First-principles data

## I–Au pair (neutral atoms, isolated), lowest electronic state found, classical scattering, repulsive part of the potential, vs. center-of-mass energy
scalar-relativistic ωB97M-V results
remark: not checked against measurements
momentum-transfer cross section at 100 eV: 5.79 Å²
momentum-transfer cross section at 300 eV: 3.89 Å²
momentum-transfer cross section at 1000 eV: 2.28 Å²
momentum-transfer cross section at 3000 eV: 1.28 Å²

## H–S pair (neutral atoms, isolated), lowest electronic state found, classical scattering, repulsive part of the potential, vs. center-of-mass energy
scalar-relativistic Hartree-Fock results
remark: not checked against measurements
momentum-transfer cross section at 100 eV: 0.749 Å²
momentum-transfer cross section at 300 eV: 0.288 Å²
momentum-transfer cross section at 1000 eV: 0.0789 Å²
momentum-transfer cross section at 3000 eV: 0.0202 Å²

## Ir–Tl pair (neutral atoms, isolated), lowest electronic state found, classical scattering, repulsive part of the potential, vs. center-of-mass energy
scalar-relativistic LDA results
remark: not checked against measurements
momentum-transfer cross section at 100 eV: 5.85 Å²
momentum-transfer cross section at 300 eV: 3.93 Å²
momentum-transfer cross section at 1000 eV: 2.33 Å²
momentum-transfer cross section at 3000 eV: 1.36 Å²

## P–Te pair (neutral atoms, isolated), lowest electronic state found, classical scattering, repulsive part of the potential, vs. center-of-mass energy
scalar-relativistic Hartree-Fock results
remark: not checked against measurements
momentum-transfer cross section at 100 eV: 4.42 Å²
momentum-transfer cross section at 300 eV: 2.57 Å²
momentum-transfer cross section at 1000 eV: 1.31 Å²
momentum-transfer cross section at 3000 eV: 0.624 Å²